| Crystal | Space group | Case | Theory | Remark | Result | expt. |
|---|---|---|---|---|---|---|
| Eu-Cr-Pb compound EuCrPb3 | Pbcm, No. 57 | - | PBE+U | - | lattice constant a 13.41 Å; lattice parameter b 6.777 Å; lattice parameter c 6.501 Å | - |
| In3Ga3Se4Te2 | - | two-dimensional structure | DFT (PBE) | - | ionization potential 5.67 eV | - |
| TaSiC2 | P6_3mc, No. 186 | - | DFT (PBEsol) | - | electronic density of states at the Fermi level N(E_F) 0.365 states/eV per atom | - |
| titanium vanadium oxide (Ti3VO8) | C222, No. 21 | -3% uniaxial deformation along [100] | r2SCAN meta-GGA | - | atomic volume 11.3 Å3/atom | - |
| cristobalite-type GeO2 | P4_12_12, No. 92 | - | HSE06@PBE | - | calculated bandgap 5.10 eV | GeO2 (rutile, P42/mnm): band gap 4.68 eV |
| platinum palladium silicide (PtPdSi) | F-43m, No. 216 | -3% uniaxial deformation along [001] | r2SCAN meta-GGA | without LO-TO splitting | highest optical phonon frequency at Γ 331 cm-1 | - |
| Nb2IrNiSi2 | R-3m | - | MACE-MPA-0 (machine-learned potential) | - | min. optical phonon freq. at Γ (imag. as negative) 83.65 cm-1 | - |
| corundum-type In2O3 | R-3c, No. 167 | under biaxial strain of +1% in the (0001) plane | DFT (PBE) | doubtful | orientationally averaged electronic relative permittivity ε_r,∞ 5.409; directionally averaged long-wavelength refractive index 2.326 | unstrained In2O3 (Ia-3): electronic permittivity 3.95, refractive index 1.95 (at 1250 nm) |
| barium copper ruthenium arsenide (BaCuRuAs2) | I-4m2, No. 119 | - | SevenNet-l3i5 (machine-learned potential) | - | Debye temperature (elastic) 222.8 K | - |
| MgGeN2 | R-3m, No. 166 | -0.8% uniaxial deformation along [0001] | DFT (PBE) | - | strain-induced change in total energy 0.857 meV/atom; σ (uniaxial, tension positive) -3.304 GPa | - |
| cadmium zinc telluride (Cd2ZnTe3) | Cm, No. 8 | ordered variant in Cm | DFT (PBEsol) | - | theoretical density 5.829 g cm⁻³; avg. NN distance r_NN 2.702 Å; lattice constant a 7.764 Å; lattice parameter b 13.45 Å; lattice parameter c 7.785 Å; lattice parameter β (conventional cell) 109.4 degrees | - |
| magnesium mercury oxide (MgHg5O6) | Cm, No. 8 | - | DFT (PBE) | - | calculated bandgap 0.00 eV | - |
| Mg2Zn2Se3Te | Cm, No. 8 | at the lattice parameters of Mg2Cd2Se3Te | DFT (PBE) | - | avg. NN distance r_NN 2.631 Å; mean bond length between the Zn site and its 4 nearest neighbours 2.639 Å | - |
| Hf2TiP2O | I4/mmm, No. 139 | - | DFT (PBEsol) | - | theoretical density 8.666 g cm⁻³; avg. NN distance r_NN 2.277 Å; lattice constant a 3.566 Å; lattice parameter c 14.55 Å; mean bond length between the P site and its 6 nearest neighbours 2.565 Å | - |
| tantalum chromium molybdenum carbide (TaCrMoC3) | P3m1, No. 156 | +2% biaxial (0001) strain at constant perpendicular cell length | DFT (PBE) | - | density of states within about 0.2 eV of the Fermi energy 0.471 states/eV per atom; spin polarisation near the Fermi level -1.72 %; maximum spin magnetic moment on a single atom 1.701 μ_B; strain-induced change in total energy 16.73 meV/atom; average in-plane normal stress (+ tensile, − compressive) 12.64 GPa | - |
| Au-Co-Al compound AuCo4Al5 | Cm, No. 8 | - | PET-OMat-S (machine-learned potential) | - | isotropic shear modulus μ (Hill approximation) 58.12 GPa; VRH-averaged elastic modulus E 153.4 GPa; polycrystalline Poisson's ratio ν (Hill average) 0.320; longitudinal acoustic velocity (polycrystalline average) 5.640 km s⁻¹; transverse acoustic velocity v_T in polycrystalline form 2.904 km s⁻¹; Debye temperature (elastic) 404.8 K | - |